Calculated properties

gaseous Ru(O)H, name: hydridooxoruthenium by binary-encounter-Bethe (BEB) theory on G0W0 levels//ωB97X-D3(BJ) (remark: not checked against measurements) => electron-impact ionisation rate coefficient for Maxwellian electrons at kT = 2 eV 3.4e-16 m³/s, electron-impact ionisation rate coefficient for Maxwellian electrons at kT = 3 eV 2.4e-15 m³/s, electron-impact ionisation rate coefficient for Maxwellian electrons at kT = 5 eV 1.4e-14 m³/s, electron-impact ionisation rate coefficient for Maxwellian electrons at kT = 10 eV 6.3e-14 m³/s
MgZnO2 (Pmc21), Er on Mg's site, an ordered alloy by r2SCAN with HSE06 band edges + a hydrogenic model with r2SCAN's band mass (remark: the host's gap may be too narrow; this method missed its lab check; 4f levels left out) => (+1/0) defect level above the top of the valence band 3.78 eV, (+1/0) defect level below the bottom of the conduction band 0.08 eV
CH3CH(CH3)OH* → CH3C(CH3)OH* + H* on Ir(111) already carrying 7.8 × 10¹⁴ Cl adatoms/cm², periodic surface cell of 1.03 square nanometres by RPBE//rev-vdW-DF2 (remark: the layer rearranges into a higher form than its reference, and a lower one may exist; the barrier may be too high, as the path starts above the reactants' lowest state; the search may have missed a lower arrangement of the layer; the barrier may be too low, as DFT didn't follow the whole path; the reactant is unbound in this method, so this means little) => activation barrier relative to the adsorbed reactant 0.82 eV
O-precovered Ru(0001) (0.25 ML, hcp sites, 2×2), Cl atom (in Cl4W; bonded to W) of reacted WCl6 (split into Cl4W (on O and Ru) and 2 × Cl (on Ru)), θ = 0.99 nm⁻² by PBEsol ΔSCF on r2SCAN+rVV10 geometries (remark: its lab check passed, but had no case like this; other products may be lower) => BE(Cl 2p3/2) relative to the Fermi edge with single-line experimental calibration 197.95 eV
amorphous In-Ga-Zn oxide (In:Ga:Zn = 3:2:1), O atom (of a hydroxyl; neighbours In at 2.26 Å (which has 6 O), In at 2.28 Å (7 O), In at 2.39 Å (6 O), In at 2.54 Å (6 O); H at 0.981 Å; 0.98 Å from the defect) at interstitial H (charge +1; as a hydroxyl; nearest metals In at 2.6 Å, In at 2.7 Å, In at 2.7 Å, Ga at 2.8 Å and In at 3.0 Å) by r²SCAN (remark: such values missed their lab check; a learned potential made the glass) => oxygen-17 quadrupolar coupling C_Q -5.83 MHz, asymmetry ηQ of the quadrupole coupling tensor 0.38
low-cristobalite SiO2(101) with 4.9 single silanol groups per square nanometre, reaction O-SiMe3* + Zr(NMe2)4 → O-Zr(NMe2)3* + SiMe3(NMe2) (inhibitor's displacement; following O-H* + SiMe3(NMe2) → O-SiMe3* + HNMe2; the grafted Si is bonded to one O of the surface), 1.63 nm² simulation cell by rev-vdW-DF2//r2SCAN+rVV10 (remark: not checked against measurements; a barrierless path may exist; other bonds change too; the saddle may be that of another motion) => reverse barrier height with respect to the products in their adsorbed state 2.22 eV
amorphous In-Ga mixed oxide with a molar In-to-Ga ratio of 1:1, Ga atom (neighbours O at 1.89, 1.90, 1.92 and 1.92 Å; H at 1.74 Å; nearest metal In at 2.97 Å; 1.74 Å from the defect) at interstitial H (charge -1; as H on metal; nearest metals Ga at 1.7 Å, In at 1.9 Å, Ga at 2.9 Å, Ga at 3.0 Å and In at 3.5 Å) by r²SCAN (remark: not checked against measurements; a learned potential made the glass; usually not the lowest form at this charge; without the cell's charged background, about 0.2 eV higher per unit of positive charge; with the core hole its sign may differ) => Ga 1s XPS binding energy shift (initial-state approximation) referenced to the mean of all Ga sites in the defect-free film -0.49 eV, initial-state ΔBE(Ga 1s) vs. the same atom without the defect -0.38 eV
polar Pca2₁ phase of Hf0.5Zr0.5O2 with 6.25 cat.% Al and H on 3.12% of anion sites, stress-free, one Hf15Zr15Al2O62H2 SQS, homogeneous ferroelectric reversal along the tetragonal-mediated path by HSE06 on r2SCAN+rVV10 geometries (remark: not checked against measurements) => ferroelectric switching barrier 47.5 meV per formula unit
isolated Sn adatom on single-layer MoTe2 by rev-vdW-DF2 (remark: the same calculation in r2SCAN+rVV10 missed its lab check on barriers; relaxed in another spin state, of nearly the same energy; assumes that the spin changes freely along the path; functionals disagree on its spin) => lowest-barrier direction's hop activation energy 0.101 eV
α-SnO (P4/nmm), N on O's site next to interstitial H, charge 0, C1 but nearly Cs symmetry, local vibrational mode: the 2nd highest of 4, a bend or wag of H across its bond to N by r²SCAN => KE(defect H)/KE(mode) 0.96, KE(defect N)/KE(mode) 0.03, angle of the mode eigenvector to the crystallographic c axis at the defect's hydrogen atom 62 deg
anatase TiO2 supercell of 16 formula units with 1 In substituting for Ti and 1 Cl for O, lowest-energy arrangement found, σ = 0, space group Pm, anatase reference axes with a ≤ b, monodomain at 0 K, constant strain by r2SCAN+rVV10 with PBEsol's Born charges and ε∞ (remark: this method missed its lab check; the cell is polar, so this may be a frozen ferroelectric's response) => lowest eigenvalue of ε(0) 25.3, median eigenvalue of the static permittivity tensor εs 78.4, largest principal component of the total (electronic + ionic) static dielectric tensor 91.6
metal-ferroelectric-metal stack of (111)-oriented Pca2_1 Hf0.5Zr0.5O2 and Pt(111) electrodes at zero bias, 6 cation planes thick, ordered alloy, fcc Pt strained to fit the film, abrupt single-domain model, polarization counted from cubic fluorite, with Si in place of all the outermost cations at its top interface, polarized away from the top interface, planes counted from the interface that the polarization points away from by r2SCAN+rVV10 (remark: not checked against measurements; an electrode reconstructed; the film became distorted at an interface) => out-of-plane component of the cation–anion relative polar displacement for cation layer 1 0.04 Å, out-of-plane component of the cation–anion relative polar displacement for cation layer 2 0.10 Å, out-of-plane component of the cation–anion relative polar displacement for cation layer 3 0.10 Å, out-of-plane component of the cation–anion relative polar displacement for cation layer 4 0.11 Å, out-of-plane component of the cation–anion relative polar displacement for cation layer 5 0.11 Å, out-of-plane component of the cation–anion relative polar displacement for cation layer 6 0.16 Å
barium fluoride (No. 225), fluorite, sheared on the (111) plane in the [11-2] direction, all other stresses relaxed to zero by r²SCAN => ΔV/V0 at shear strain γ = 21% -0.3 %, ΔV/V0 at shear strain γ = 24.5% -0.2 %
reaction PtCl2(CO)2* → PtCl2(CO)* + CO* on Si-terminated PtSi(011) (axes b < a < c) precovered with 5.7 Cl per nm², periodic surface cell of 1.58 square nanometres by harmonic transition-state theory on RPBE//rev-vdW-DF2 (remark: the saddle has no imaginary mode on a rigid slab; the surface itself rearranges; the layer rearranges into a higher form than its reference, and a lower one may exist; may be too fast, as any rise to the separated fragments isn't counted; the reactant is unbound in this method, so this means little) => log10 kf(200 °C) in s⁻¹ -21.3, log10 kf(300 °C) in s⁻¹ -15.5, log10 kf(400 °C) in s⁻¹ -11.5
aqueous reaction Al(OH)2(H2O)-OSi(OH)3 + HCl (Al–O cleavage, Al silicate cluster model), 1 M pre-complexed etchant, +3 explicit H2O, new metal-ligand bond forms first by ωB97M-V/C-PCM//B3LYP-D4 (remark: this method missed its lab check; the change with temperature is unreliable; the metal has fewer neighbors than in many solids, so may react far more easily than its film; the metal may hold too few waters; ωB97M-V's barriers on metals are below measured ones; forms with a further bridge, which can be much lower, were left out) => common logarithm of the transition-state theory (TST) rate per bond per second with 1 molar pre-associated etchant at 80 °C 4.2
short-circuited capacitor of tetragonal P4mm PbZr0.5Ti0.5O3(001) with Rh-terminated RhAl(001) electrodes, 17 cation planes thick, ending in (Zr,Ti)O2, ordered alloy, CsCl-type RhAl strained to fit the film, abrupt single-domain model by TASK on r2SCAN+rVV10 geometries (remark: the same calculation in HSE06 missed its lab check; the electrode is strained by up to 5.2%; carriers spilled into the film in r2SCAN+rVV10, so barriers and fields reflect a pinned band edge, not the interface) => EC − EF at the interface that the polarisation points away from 1.63 eV, conduction-band offset from the electrode Fermi level (P toward the interface) -0.02 eV, φBp at the interface where P points from the electrode into the film 1.80 eV, hole barrier height for polarization directed toward the interface 3.44 eV